formula; space group; system; method; remark; result
monoclinic hafnium(IV) oxide; -; Lu–W complex (Lu_{Hf}–W_{Hf}), charge -1, spin 1, about C1 symmetry, nucleus: Hf with 7 O at 2.05 to 2.25 Å, 3.41 Å from the atom with the most spin; r²SCAN on HSE06 geometries; -; spin-up minus spin-down electron count in the atom's Voronoi cell 0.006 electrons
amorphous Ga-Zn oxide (Ga:Zn = 1:2); -; O atom (bonded to 4 Zn at 1.91 to 2.01 Å), defect-free, quenched sample 4; r2SCAN; "such values missed their lab check; a learned potential made the glass; the sign means little, as η is near 1"; "¹⁷O quadrupole coupling C_Q (eQV_zz/h) -1.71 MHz; EFG asymmetry parameter η 0.98"
clean InP(110) surface; -; "Al atom (in C2H6Al; bonded to 2 C, and to 2 P of the surface) of the adsorbed product of the step AlMe3 → AlMe2* + Me*, adsorbed at a surface density of 0.68 × 10¹⁴ per cm²"; PBEsol ΔSCF on r²SCAN+rVV10 geometries; "its lab check passed, but had no case like this; its calibration, in a metal, may not carry over; the product may have lower forms"; Al 2p3/2 BE (vs. E_vac of the adsorbate-free surface, one-point calibration to experiment) 77.88 eV
amorphous SiO2 with 4.1×10¹⁴ F atoms/cm²; -; "etch step (*O)SiF3 + Cl(g) → *O• + SiClF3(g) (Cl• breaking the last Si-O back bond, from the Si side; once the site has reacted with 1 HF), bonded neighbors of one Si in the initial state: F (1.56 Å), F (1.56 Å), F (1.57 Å), O (1.60 Å), lateral cell area 1.45 nm²"; HSE06-D3(BJ)//r²SCAN+rVV10; "this method missed its lab check on barriers; one patch of a glass that a learned potential made; one site of one small amorphous model; semilocal DFT tends to lower or remove radicals' barriers; the surface is metastable, as it has a lower form"; "activation barrier relative to the adsorbed state 1.16 eV; reverse barrier from the adsorbed products 0.06 eV; max_(i<j) (Ej − Ei) along the reaction path, including desorption 1.51 eV"
a-Ga-Zn-O (cation ratio Ga:Zn = 1:1); -; "Ga atom (bonded to 4 O; 3.47 Å from the defect) at an O vacancy holding two H (charge +2; as one H on metal and a hydroxyl; the missing O was bonded to 2 Ga and 1 Zn; nearest metals Ga at 1.9 Å, Ga at 1.9 Å, Ga at 3.5 Å, Zn at 3.8 Å and Ga at 3.8 Å)"; LAK on r²SCAN geometries; "such values missed their lab check; a learned potential made the glass; includes a lasting rearrangement of the glass"; C_Q(⁷¹Ga) 11.8 MHz
reaction SiH2Cl2* → SiH2Cl* + Cl* on Ru/Si-terminated CsCl-type RuSi(110) with 2.1 trimethylenemethane (tmm) per nm² preadsorbed; -; 0.97 nm² cell, tmm: trimethylenemethane; rev-vdW-DF2; "this method missed its lab check on clean surfaces' barriers; the surface itself rearranges; the layer rearranges into a higher form than its reference, and a lower one may exist; an adsorbed state may be short-lived; it may split as it lands; the barrier may be far too high, as the path may not begin at the reactant's lowest pose"; intrinsic activation energy of the surface step, from the adsorbed reactant 0.51 eV
bare TiN(100); -; "C atom (bonded to 3 H and N; one of 8 alike) of intact adsorbed Zr(NMe2)4, coverage 0.86 per nm²"; r²SCAN ΔSCF on r²SCAN+rVV10 geometries; "not checked against measurements; the hole is probably overscreened in this small cell"; "core-level C 1s binding-energy shift (relative to C bonded to 3 H and N in gaseous Zr(NMe2)4, a mean over 8 such atoms, after adding the adsorbate-free surface's work function) -1.52 eV; final-state (screening) part of the C 1s shift (relative to C bonded to 3 H and N in gaseous Zr(NMe2)4, a mean over 8 such atoms, after adding the adsorbate-free surface's work function) -1.92 eV"
a-Ga-Zn-O (cation ratio Ga:Zn = 5:1); -; "H atom (of a hydroxyl; nearest O at 1.001 and 1.63 Å; its O has Ga at 1.86 Å (which has 4 O), Ga at 1.89 Å (4 O)) at an O vacancy holding two H (charge +2; as one H on metal and a hydroxyl; the missing O was bonded to 3 Ga; nearest metals Ga at 1.6 Å, Ga at 2.6 Å, Ga at 3.0 Å, Ga at 3.3 Å and Ga at 3.3 Å)"; HSE06 on r²SCAN geometries; "such values missed their lab check, which had only other elements; a learned potential made the glass"; "C_Q(²H) 0.194 MHz; EFG asymmetry parameter η 0.06"
the reaction HCOOH* → COOH* + H* on Ru(10-15) precovered with 1.2 dmpd per nm²; -; 1.69 nm² cell, dmpd: 2,4-dimethylpentadienyl; rev-vdW-DF2; "this method missed its lab check on clean surfaces' barriers; any barrier to entering the layer is left out"; ETS relative to the gas-phase reactant -0.86 eV
NbI5 adsorbate on Si-terminated NbSi2(10-12) bearing 7.8 Cl atoms nm⁻²; -; slab area 1.53 × 10⁻¹⁴ cm² per cell; rev-vdW-DF2; "this method missed its lab check on clean surfaces; the surface itself rearranges; the layer rearranges into a lower form than its reference; an adsorbed state may be short-lived; it may split as it lands; the layer has a lower arrangement that the search missed; it binds differently on the clean surface"; change in adsorption energy relative to the clean surface (positive = weaker binding) 2.93 eV
hafnium zirconate; Pc; La–W complex (La_{Zr}–W_{Hf}), polar orthorhombic phase, Hf and Zr in alternate (001) planes, charge -1, spin 1, about C1 symmetry, nucleus: Zr with 7 O at 2.04 to 2.25 Å, 3.43 Å from the atom with the most spin; r²SCAN on HSE06 geometries; "hardly checked against measurements for such a metal; the isotropic part lacks core polarization; in a test radical the isotropic part was over 25% off the all-electron value"; Zr-91 spin-dipolar hyperfine constant A_dip (A∥ = A_iso + 2A_dip) -0.28 MHz
antiparallel heterostructure with MgBr2 as the upper layer and GaSe as the lower layer, going from AbbA BaC to AbbA CbA stacking by sliding; -; bottom-up stacking notation, uppercase anions, strained into a commensurate 1×1 cell; LDA; not checked against measurements; "a-axis lattice constant 3.723 Å; shift in the vacuum electrostatic potential step, Δ(V_above − V_below) 28.5 mV; switchable 2D polarization (half the absolute change in out-of-plane dipole moment per unit area) 0.126 pC/m; sliding energy barrier out of the AbbA CbA stacking 11.16 meV per unit cell; sliding barrier per area (out of AbbA CbA stacking) 0.930 meV/Å²; barrier to interlayer sliding from the AbbA BaC stacking order 11.00 meV per unit cell"
Si0.5Ge0.5(100)-(2×1), with one F on each dimer atom; -; etch step F2(g) → F (on a further Ge and a further Si) + F (on the site's neighbour Si), with the surface's Ge-Si parted (the first reaction of F2 near the Ge-Si back bond of (*Ge)(*Si)(*SiF)GeF), at a site with one Ge that starts bonded to F at 1.75, Si at 2.40, Si at 2.47 and Ge at 2.44 Å, 1.22 nm² cell; RPBE//r²SCAN+rVV10; "not checked against measurements; one random arrangement of the alloy"; "E_ads = E(surface + reactant) − E(surface) − E(reactant) 0.19 eV; reaction energy from separated reactants to product -5.76 eV"
AlH(CH3)2 adsorbed on Al-terminated γ-TiAl(110) precovered with 3.7 CH3CH(CH3)O per nm²; -; 1.37 nm² cell; RPBE//rev-vdW-DF2; "the same calculation in rev-vdW-DF2 missed its lab check on clean surfaces; an adsorbed state may be short-lived; the search may have missed a lower arrangement of the layer"; adsorbate binding energy (negative = attractive) -0.23 eV
a-InGaZnO (In:Ga:Zn = 1:3:6); -; "Ga atom (bonded to 4 O; 3.02 Å from the defect) at an O vacancy holding one H (charge -1; as H on metal; the missing O was bonded to 1 Ga and 3 Zn; nearest metals Zn at 1.5 Å, Ga at 1.7 Å, Zn at 2.0 Å, Zn at 2.3 Å and Ga at 3.4 Å)"; r2SCAN; "not checked against measurements; a learned potential made the glass; metals trap two of the electrons, and in HSE06 such forms are almost never as stable as charge +1; without the cell's charged background, about 0.2 eV higher per unit of positive charge; with the core hole its sign may differ"; "initial-state Ga 1s core-level binding energy shift relative to the Ga average in the defect-free film -0.09 eV; Ga 1s binding energy shift in the initial-state approximation, relative to the same atom without the defect -0.05 eV"
m-zirconium(IV) oxide; -; Au dopant on a Zr site, M_tot = 1 μ_B at q = -4, M_tot = 0 μ_B at q = -5; HSE06; "it has rearranged away from the named sites; one charge is never the lowest (negative U); an unsure charge correction; the host also self-traps holes; such energies were too low in their lab check"; vertical emission energy for radiative capture of a hole by the defect in charge state -5 2.88 eV
amorphous In-Ga-Zn oxide (In:Ga:Zn = 2:3:1); -; "In atom (bonded to 6 O; 3.48 Å from the defect) at an O vacancy holding two H (charge 0; as two H on metals; the missing O was bonded to 1 In and 2 Ga; nearest metals Ga at 2.0 Å, In at 2.1 Å, Ga at 2.5 Å, In at 3.0 Å and Ga at 3.4 Å)"; LAK on r²SCAN geometries; "such values missed their lab check, which had only other elements; a learned potential made the glass; the sign means little, as η is near 1"; QCC C_Q for In-115 202 MHz
amorphous In-Zn oxide (In:Zn = 2:1); -; In atom (bonded to 5 O at 2.08 to 2.28 Å), defect-free, quenched sample 3; HSE06 on r²SCAN geometries; "such values missed their lab check, which had only other elements; a learned potential made the glass"; QCC C_Q for In-115 329 MHz
amorphous In-Ga-Zn oxide (In:Ga:Zn = 2:1:3); -; "O atom (bonded to 4 Zn; 3.06 Å from the defect) at an O vacancy holding two H (charge +2; as one H on metal and a hydroxyl; the missing O was bonded to 1 Ga and 3 Zn; nearest metals Zn at 1.9 Å, Zn at 2.0 Å, Zn at 2.3 Å, Ga at 3.1 Å and Zn at 3.4 Å)"; r2SCAN; "such values missed their lab check; a learned potential made the glass"; "¹⁷O quadrupole coupling C_Q (eQV_zz/h) -2.47 MHz; EFG asymmetry parameter η 0.59"
cubic Zn4SeS3; P-43m; Pb dopant on a Zn site, ordered alloy; DD-RSH-CAM; -; "ZPL position for electron capture by a center of charge +1 2.25 eV; relaxation energy E_rel (electron capture, initial charge +1) 0.52 eV; ⟨ħω⟩ (e⁻ capture, initial q = +1) 33 meV; lower bound on the HR factor for electron capture at charge +1 15.7; classical CC-diagram barrier to nonradiative electron trapping by a defect of charge +1 1.45 eV; Eem (radiative e⁻ capture, initial charge +1) 1.73 eV"
rutile germanium(IV) oxide; -; diffusion of interstitial W, path: the lowest for long-range travel along one line, charge +3; r2SCAN; "a rival form or path lies close; the supercell may bias an open shell's anisotropy; not checked against measurements"; "lowest principal component of the activation elastic dipole tensor, transition state minus the orientation average of the ground state (positive if the crystal expands) -24.5 eV; middle eigenvalue of ΔP = P_saddle − ⟨P_ground state⟩, with ⟨ ⟩ the average over orientations (positive for lattice expansion) -13.2 eV; maximum eigenvalue of the elastic dipole difference P_saddle − ⟨Pgs⟩, with ⟨ ⟩ the average over orientations (positive = expansive) 15.4 eV"
polar orthorhombic (Pca21) HfO2 with Mg on 6.25% of the cation sites and compensating vacancies on 3.12% of the O sites; -; (001) film at -2% biaxial strain, one quasi-random Hf30Mg2O62 cell, uniform polarization reversal through the tetragonal structure; r²SCAN+rVV10; "this method missed its lab check; the tetragonal structure is distorted; real films switch at far lower fields"; "intrinsic coercive field from the maximum slope of the switching path, forward 14.8 MV/cm; ideal coercive field from the steepest point of the switching energy profile, backward 13.1 MV/cm"
pre-abstraction complex for RuCl2(CO)3 + CH3 → RuCl(CO)3 + CH3Cl (gas phase); -; doublet spin state; PW6B95-D3(BJ)//ωB97X-D3(BJ); not checked against measurements; enthalpy relative to the separated reactants at 298 K -75.0 kJ/mol
hexagonal Ti2AlC; P63/mmc; MAX phase, tensile loading along [10-10] under uniaxial-stress conditions; RPBE; past the first instability in r2SCAN; "Cauchy stress at 15% tensile strain 25.4 GPa; Cauchy stress at 17.5% tensile strain 26.4 GPa; Cauchy stress at 20% tensile strain 26.7 GPa; Cauchy stress at 22.5% tensile strain 26.3 GPa; Cauchy stress at 25% tensile strain 25.0 GPa"